At the r2SCAN+U level, CrRuO4 in I41md, No. 109 shows a mean atomic volume of 10.3 A^3/atom.
At the r²SCAN level, strontium gadolinium tantalate in C2/m, No. 12 shows a Bader volume averaged over Sr sites of 17.0 Å3, a Bader volume averaged over Gd sites of 14.1 Å3, a Bader volume averaged over Ta sites of 8.9 Å3 and a Bader volume averaged over O sites of 14.5 Å3.